Calculations on chalcopyrite MgGeAs2 (001) covered by tetragonal Pb2ZrTiO6 (110) [perovskite (100)] with r²SCAN+rVV10 yield a work of separation of 1.09 J/m², a shortest distance across of 2.00 Å and an interface dipole of -1.28 eV. Calculations on cubic MgTe2 (100) covered by trigonal Ti2O (10-10) with r²SCAN+rVV10 (remark: this method failed a lab check: work of separation) yield a work of separation of 2.75 J/m².